DFT results

AlNZr2 in R-3m
functional: LDA
V/N: 15.7 Å³ per atom

ordered In0.25Ga0.5Al0.25P in I-42m
functional: GFN1-xTB (tight binding)
V/N: 22.8 Å³ per atom

ordered MgHf0.5Ti0.5N2 in P2/m, +0.5% uniaxial strain along [001]
functional: HSE06
V/N: 10.4 Å³ per atom

MgZnSe2 in R3m, -3.6% biaxial strain in the (0001) plane
functional: PBEsol
V/N: 23.1 Å³ per atom